Calculations on an O atom (neighbours Zn at 2.02 Å (which has 4 O), Zn at 2.03 Å (4 O), In at 2.19 Å (6 O), In at 2.19 Å (6 O)) in amorphous phase of In-Ga-Zn-O with 2:1:2 cation stoichiometry (non-defective cell, melt-quench realization 2, spectrum broadened by 1 eV, photon energies calibrated using the experimental ZnO peak) with r²SCAN with a full core hole (remark: such values missed their lab check; a learned potential made the glass) yield an O K-edge onset energy (σ = 0.25 Mb) of 531.87 eV, an O K-edge XAS centroid (528–548 eV) of 538.24 eV, an energy position of peak 1 of 3 in the O K-edge X-ray absorption near-edge structure of 534.0 eV, a position of the 2nd of 3 oxygen K-edge absorption peaks of 537.8 eV and an energy of the 3rd of 3 absorption maxima at the oxygen K edge of 541.2 eV.